| Crystal | Case | Method | Remark | Result |
|---|---|---|---|---|
| monoclinic HfO₂(001) after amination, with 3.8 bridging NH₂ and 3.8 bridging OH per nm² | etch step *Hf + *OH + HF(g) + NH3(g) → *Hf-F + H2O(g) + NH3(g) (HF turning OH into H2O, with NH3 as the proton's relay), 1.06 nm² cell | r²SCAN+rVV10 | not checked against measurements; other bonds change too; the barrier may be largely the molecule's release from another site; the path doesn't form the gaseous product; the surface is metastable, as it has a lower form | reverse barrier from the adsorbed products 0.57 eV |
| a-InGaO (In:Ga = 1:5) | O atom (bonded to 1 In and 2 Ga; 3.91 Å from the defect) at interstitial H (charge +1; as a hydroxyl; nearest metals Ga at 2.4 Å, Ga at 2.6 Å, Ga at 2.7 Å, In at 2.8 Å and In at 2.9 Å) | LAK on r²SCAN geometries | such values missed their lab check; a learned potential made the glass | ¹⁷O quadrupolar coupling constant C_Q 3.64 MHz |
| Ta(110) whose terrace holds 3.3 F atoms per nm² | etch step *TaF3 + *F → TaF4(g) (the Ta is an adatom, and takes F from the terrace), 1.23 nm² cell | rev-vdW-DF2//r²SCAN+rVV10 | not checked against measurements; a lower path may exist; its electronic state is in doubt; the open-shell product is less sure | E_a,overall (largest rise from any state to a later one, incl. desorption) 3.34 eV |
| the reaction Al(C2H5)2* + CuI* → Al(C2H5)2I* + Cu* on Al/Cu-terminated η2-CuAl(001) (axes b < c < a) | - | RPBE//rev-vdW-DF2 | this method puts whole depositions too far uphill | ΔE_rxn (species adsorbed separately) 0.34 eV |